First-principles data

With DD-PBE0 on HSE06 geometries, we obtain for Mg on Zn's site next to interstitial O in InGaZnO4 (P2/m) (Ga and Zn ordered in rows, charge +1, spin 1/2, about Cs symmetry, nucleus: In with 5 O at 2.07 to 2.20 Å, 2.59 Å from the atom with the most spin) a quadrupolar coupling constant C_Q of ¹¹⁵In of 198 MHz and a N↑ − N↓ in the atom's Voronoi cell of -0.003 electrons.
Calculations on indium-site chromium in bixbyite indium oxide (charge +1, spin 1, on the In site with 6 O at a mean 2.19 Å, about C2 symmetry, nucleus: In with 6 O at 2.13 to 2.26 Å, 3.33 Å from the atom with the most spin, mean of 2 alike) with r2SCAN on HSE06 geometries (remark: the sign means little, as η is near 1) yield a quadrupolar coupling constant C_Q of ¹¹⁵In of 92.7 MHz.